crystal & symmetry & case & theory & remark & result \\
\hline
CuSnBi & No. 107 & - & r2SCAN+rVV10 & - & DOS near EF (about ±0.2 eV) 0.411 states/eV per atom \\
Au4Zn2Al & I4/mmm & - & DFT (PBEsol) & - & volume 16.7 A^3/atom \\
RuNi5Si6 & No. 25 & - & DFT (PBEsol) & without LO-TO splitting & ω_max(Γ) 428 1/cm \\
MnBeZn2S4 & I-42m & on the lattice of MgBeZn2S4 & hybrid DFT (HSE06) & - & maximum site-projected spin moment 4.462 Bohr magnetons; optical transition energy (median) 8.053 eV \\
Mo2TaNbAs6 & No. 8 & pressure: 12 GPa & vdW-DF3-opt2 & - & DOS near EF (about ±0.2 eV) 0.400 states/eV per atom \\
CaCoNiSi2 & No. 74 & - & DFT (PBEsol) & - & heat of formation -0.68 eV atom⁻¹ \\
BaMg2Si2O7 & C2/c & +2% uniaxial strain along [100] & AK13 & doubtful & reciprocal of the direction-averaged inverse hole effective mass 7.046 m₀ \\
Ge4SSe3 & No. 6 & [010] axis strained uniaxially by -2% & r2SCAN+rVV10 & - & volume 23.1 A^3/atom \\